Calculations on ε1-Cu3Ge (Pmmn) (+3% biaxial strain in the (010) plane) with r²SCAN yield a N(E) within ~0.2 eV of E_F of 0.270 states/eV per atom and a mean in-plane stress σ_∥ (positive = tensile) of 5.524 GPa.
With PBEsol, we obtain for NbRuIrCo (Pmmm) (pressure: 6 GPa) a N(E) within ~0.2 eV of E_F of 0.817 states/eV per atom and a mean Fermi velocity ⟨v_F⟩ of 4.225 10⁵ m/s.
With LDA+U, we obtain for SrAl₂GaSi (I4mm) a N(E) within ~0.2 eV of E_F of 0.460 states/eV per atom.
With PBEsol, we obtain for ordered LaCuSb₀.₅P₀.₅ (P6̄m2) (in the La₂Pt₂SbP lattice) a N(E) within ~0.2 eV of E_F of 0.911 states/eV per atom, a polarization-averaged intraband plasma energy of 3.109 eV, an ab-plane unscreened plasma frequency of 3.419 eV, an intraband plasma frequency ω_p (E ∥ c) of 2.372 eV, an orientation-averaged ρλ product of 15.62 10⁻¹⁶ Ω m² and a bulk resistivity × MFP, basal plane of 13.76 10⁻¹⁶ Ω m².
With PBEsol, we obtain for cubic niobium monocarbide a N(E) within ~0.2 eV of E_F of 0.359 states/eV per atom and a mean Fermi velocity ⟨v_F⟩ of 8.190 10⁵ m/s.
Calculations on CoPt₂Pd₂ (I4mm) (in the CoPt₂Ni₂ lattice) with LDA yield a N(E) within ~0.2 eV of E_F of 1.308 states/eV per atom, a spin polarisation near the Fermi level of -8.07 % and a maximum local spin moment of 1.645 μB.
With PBEsol+SOC, we obtain for Co₃NCl₂I (Pm) a N(E) within ~0.2 eV of E_F of 0.781 states/eV per atom, a maximum local spin moment of 1.558 μB and a magnitude of the largest atomic orbital magnetic moment of 0.101 μB.
With LDA, we obtain for Ti₅Rh (P4/mmm) a N(E) within ~0.2 eV of E_F of 1.318 states/eV per atom.
Calculations on Z-phase NbCrN (-1% uniaxial strain parallel to [001]) with PBEsol yield a N(E) within ~0.2 eV of E_F of 0.382 states/eV per atom, a total energy per atom referenced to zero strain of 1.819 meV per atom and a uniaxial stress (tension positive) of -5.132 GPa.
Calculations on Ga2Al2N3P (P3m1) (+0.8% uniaxial strain along [1-100]) with HISS yield a N(E) within ~0.2 eV of E_F of 0.013 states/eV per atom.
With PBEsol, we obtain for SrGe₂ (strontium digermanide) (I4₁/amd) a N(E) within ~0.2 eV of E_F of 0.362 states/eV per atom, a polarization-averaged intraband plasma energy of 3.553 eV, an ab-plane unscreened plasma frequency of 3.861 eV, an intraband plasma frequency ω_p (E ∥ c) of 2.839 eV, an orientation-averaged ρλ product of 23.13 10⁻¹⁶ Ω m² and a bulk resistivity × MFP, basal plane of 20.30 10⁻¹⁶ Ω m².
With HSE06, we obtain for BaLaPt₂Bi₂ (P3̄m1) (in the BaLaNi₂Bi₂ lattice) a N(E) within ~0.2 eV of E_F of 0.251 states/eV per atom.
With LDA, we obtain for Mo4VRu (P4/mmm) (on the lattice of Nb4VRu) a N(E) within ~0.2 eV of E_F of 1.053 states/eV per atom.
With PBEsol, we obtain for Pt₅Pd (P4/mmm) a N(E) within ~0.2 eV of E_F of 1.767 states/eV per atom, a polarization-averaged intraband plasma energy of 7.675 eV, an ab-plane unscreened plasma frequency of 7.901 eV, an intraband plasma frequency ω_p (E ∥ c) of 7.203 eV, an orientation-averaged ρλ product of 4.116 10⁻¹⁶ Ω m² and a bulk resistivity × MFP, basal plane of 3.820 10⁻¹⁶ Ω m².
Calculations on Ta₃Rh₅ (Amm2) (in the Mo₃Rh₅ lattice) with HSE12 (remark: doubtful: the average over energy may be far from the value at the Fermi level itself, and can even change the other way) yield a N(E) within ~0.2 eV of E_F of 0.413 states/eV per atom.
With AM05, we obtain for InSn₂ (I4/mmm) (remark: doubtful: it relaxed to a cell whose proportions differ from the given one's by over 8%) a N(E) within ~0.2 eV of E_F of 0.478 states/eV per atom and a mean Fermi velocity ⟨v_F⟩ of 12.01 10⁵ m/s.